Computed values

Formula	Space group	Method	Density of states N(E) averaged over approximately EF ± 0.2 eV [states/eV per atom]
hexagonal Ag2Au3Sr	P6/mmm, hexagonal	LDA (VWN)	0.406
trigonal Mo3TiC2Sn2	P3m1, trigonal	optB88-vdW	0.538